Computed values

Calculations on InAlN$_2$ in P3m1 with LDA yield an electron band mass of 0.16 m_0.
With GGA-PBEsol, we obtain for HfMoS$_5$ in I4mm a mass per unit volume of 3.031 g/cc, a mean nearest-neighbour distance of 2.273 Å, a lattice parameter a of 6.401 Å, a lattice parameter c of 11.63 Å and a mean S-site bond distance (CN = 2) of 2.335 Å.